Computed values

DFT-PBEsol run on AgScSe2 in P3m1 finished: formation energy from the elements = -1.06 eV per atom
DFT-PBEsol run on Al9RhMoW in P312 finished: density of electronic states g(E) within roughly 0.4 eV on either side of the Fermi level = 0.352 states/eV per atom, shear modulus (VRH average) = 80.47 GPa, VRH Young's modulus = 203.4 GPa, elastic stiffness c11 = 234.5 GPa, elastic stiffness c12 = 101.3 GPa, elastic stiffness c13 = 87.94 GPa
DFT-PBEsol run on PdPtZr2 in Cmmm finished: minimum optical phonon frequency ω_min at the Γ point (imaginary modes negative) = 38.49 cm^-1
DFT (LDA) run on AlV in P2_1/m, on the lattice of NbAl finished: computed band gap = 0.00 eV
PET-OMat-S (machine-learned potential) run on w-BN, +1% biaxial strain in the (11-20) plane, other dimensions held finished: strain energy E_s = 3.696 meV per atom, average in-plane stress (tensile positive) = 9.566 GPa
DFT-r2SCAN run on AlPd2Ba in P6_3/mmc finished: phonon-limited basal-plane resistivity at 300 K = 15.68 uOhm cm, phonon-limited electrical resistivity ρ_c at 300 K = 110.8 uOhm cm, total EPC strength λ = 0.349, conduction-electron mean free path at 300 K = 7.792 nm
DFT-HSE06 run on Al2BP3 in P3m1 finished: computed min. direct gap = 2.107 eV
SevenNet-l3i5 (machine-learned potential) run on Cu4Zn5 in I4/mmm, at 8 GPa (remark: doubtful: it relaxed to a cell whose proportions differ from the given one's by over 8%) finished: atomic volume = 12.4 Å³ per atom